Simulation summary

compound & system & functional & remark & N 1s binding energy (referenced to the vacuum level of the adsorbate-free surface, calibrated to one measured line) [eV] & E$_{B}$(N 1s) − E$_{B}$(substrate N 1s) [eV] \\
\hline
bare β-Si3N4(0001) & N atom (bonded to N, and to N and Si of the surface) of intact adsorbed N2O, coverage 0.67 per nm² & PBEsol ΔSCF on r2SCAN+rVV10 geometries & its lab check passed, but had no case like this; the surface is metastable, as it has a lower form; less sure, as electrons probably drifted into a level that the hole pulls down & 407.34 & 4.53 \\